AgInFe4O8 (F-43m) by MACE-MPA-0 (machine-learned potential) (remark: not the ground state) → lowest zone-centre optic mode frequency (negative when imaginary) 83.49 1/cm
In2GaAlO6 (P-6m2), +1% biaxial strain in the (11-20) plane by GGA-PBEsol → lowest zone-centre optic mode frequency (negative when imaginary) 85.05 1/cm, direction-averaged optical dielectric constant 4.273, long-wavelength refractive index n_∞ averaged over polarisation directions 2.067
TaS2, two-dimensional (2D) nanosheet by PET-MAD-S 1.6 (machine-learned potential) → lowest zone-centre optic mode frequency (negative when imaginary) 217.2 1/cm
dhcp Al (P63/mmc), +3% biaxial strain in the (0001) plane by revPBE → lowest zone-centre optic mode frequency (negative when imaginary) 86.99 1/cm
Sr2HfTiO6 (Amm2) by MACE-MPA-0+D3(BJ) (machine-learned potential) → lowest zone-centre optic mode frequency (negative when imaginary) 73.78 1/cm
BiSb (R3m), +4.5% biaxial strain in the (11-20) plane, other dimensions held by PET-OMat-S (machine-learned potential) → lowest zone-centre optic mode frequency (negative when imaginary) 100.8 1/cm
BiI3, sheet by r2SCAN meta-GGA → lowest zone-centre optic mode frequency (negative when imaginary) 29.13 1/cm
AlB2-type NbB2, +1% uniaxial strain along [0001] by GGA-PBEsol → lowest zone-centre optic mode frequency (negative when imaginary) 429.0 1/cm
Al4TeSeP2 (Fmm2) by SevenNet-l3i5 (machine-learned potential) → lowest zone-centre optic mode frequency (negative when imaginary) -115.3 1/cm
Ge3N2O3 (Cmc21) by MACE-MPA-0 (machine-learned potential) → lowest zone-centre optic mode frequency (negative when imaginary) 74.11 1/cm
InAl2GaO6 (R3) by GGA-PBE → lowest zone-centre optic mode frequency (negative when imaginary) 154.5 1/cm, direction-averaged optical dielectric constant 4.021, long-wavelength refractive index n_∞ averaged over polarisation directions 2.005, n_e − n_o -0.047
In2SeS (P-6m2) by PET-OMAD-S+D3(BJ) (machine-learned potential) → lowest zone-centre optic mode frequency (negative when imaginary) 22.78 1/cm
Li2O (Pn-3m) by LDA+U → lowest zone-centre optic mode frequency (negative when imaginary) -115.3 1/cm
Cd2PbGeAs4 (I-4) by WC → lowest zone-centre optic mode frequency (negative when imaginary) 34.56 1/cm
Al3InAs4 (P-43m), on the lattice of InGa3As4 by PBE+D3 → lowest zone-centre optic mode frequency (negative when imaginary) 67.52 1/cm
Zn2SeTe (R3m) by Stillinger-Weber (force field) → lowest zone-centre optic mode frequency (negative when imaginary) 76.21 1/cm